First-principles data

## BaGe3S4 [Cmmm, #65]
r2SCAN results
aggregate shear-wave velocity V_S: 2.737 km s⁻¹
Debye temperature from elastic constants: 318.2 K

## Ga4BAs2Sb3 [Imm2]
SevenNet-0+D3(BJ) (machine-learned potential) results
average volume per atom: 23.4 Å3/atom

## Ti2FeIr2PdZnGa [I212121, #24], -2.4% uniaxial strain along [100]
PBEsol+DMFT results
largest long-lived d-shell local moment in the paramagnetic state: 0.462 μB
max. instantaneous d moment: 1.768 μB
quasi-particle mass in units of the bare band mass: 1.465

## AuAg4CuSn4 [Pm, #6]
PBEsol results
a-axis lattice constant: 5.921 Å
unit-cell edge length b: 4.622 Å
unit cell dimension c: 7.598 Å
density: 9.375 g/cm³
mean nearest-neighbour (NN) spacing: 2.764 Å
lattice angle β of the conventional cell: 96.38 °

## AgAu2CoIn2 [P3m1]
PBEsol results
DOS near E_F (about ±0.2 eV): 0.566 states/eV per atom

## C14H12N2O4 [P-1], at 6 GPa
r2SCAN+D3(BJ) results
maximum first-shell H–neighbour separation r_max: 1.086 Å
volume change: -20.25 %

## ScTiMn4 [P4/mmm, #123]
PBEsol+DMFT results
calculated E_gap: 0.00 eV

## Nb3Al2 [P4/mbm, #127], at 20 GPa
r2SCAN results
volume change: -9.427 %

## TaNb2CrN4 [R3m, #160]
BEEF-vdW results
DOS near E_F (about ±0.2 eV): 0.475 states/eV per atom
electron spin polarization in an energy window around E_F: 6.18 %
maximum local spin moment: 2.386 μB

## MoCu5 [P-62m]
MACE-MPA-0 (machine-learned potential) results
average volume per atom: 12.7 Å3/atom

## Tl2NiSnTe4 [I-42m, #121]
SOGGA results
remark: doubtful: it includes the strain energy of another functional's geometry
formation energy: -0.03 eV/atom

## SrAu2GaAl [I-4m2]
MACE-MPA-0 (machine-learned potential) results
lowest optical-branch frequency at the BZ center (negative for an imaginary mode): 59.18 cm-1

## C16H22S8 [P-1, #2]
rVV10 results
lowest optical-branch frequency at the BZ center (negative for an imaginary mode): 36.78 cm-1

## 8H-ZnS, +2.4% biaxial strain in the (11-20) plane
N12 results
conduction-band effective mass: 0.19 m_e
measured: unstrained ZnS (phase not stated): electron mass = 0.28 m_e (at Γ)

## Cs2NaTiCl6 [Fm-3m, #225], at 6 GPa
PBEsol results
average volume per atom: 23.2 Å3/atom

## NiAs-type MoN, +1.8% shear strain between [11-20] and [1-100]
WC results
DOS near E_F (about ±0.2 eV): 0.475 states/eV per atom
mean magnitude of the group velocity on the Fermi surface: 6.852 10⁵ m/s

## B2 ScAg [Pm-3m, #221]
LDA results
bulk modulus B_0: 103 GPa

## Ba2MoWO8 [I-4]
r2SCAN results
formation energy: -2.84 eV/atom

## KSrHfNbO6 [F-43m, #216]
SCAN results
average volume per atom: 13.2 Å3/atom

## Hf3Ru4Sb [R-3m, #166]
PBEsol results
formation energy: -0.61 eV/atom

## MgLa2CrO6 [R-3], +0.8% biaxial strain in the (0001) plane
PBEsol results
average volume per atom: 11.6 Å3/atom

## ScHfTaO6 [P-31c, #163], -0.75% biaxial strain in the (0001) plane
PET-OMat-S (machine-learned potential) results
E_strain: 1.636 meV per atom
mean in-plane stress σ_∥ (positive = tensile): -2.845 GPa

## LaY2Al3O9 [Cm, #8]
HSE06 results
calculated minimum direct energy gap: 3.789 eV

## Ga2AsBi [I-42d, #122], at 3 GPa
SCAN results
calculated E_gap: 0.00 eV